Simulation summary

According to HISS, an As vacancy near the interface of Al2O3 on cation-terminated In0.5Ga0.5As(001) (7.9 Å into the In0.5Ga0.5As from interface 1, the upper cation-terminated (001) face of In0.5Ga0.5As against Al2O3, at a site bonded to 2 Ga + 2 In) (remark: one site in one model; shallow levels aren't counted) has a stable charge across the gap of In0.5Ga0.5As of 1 e.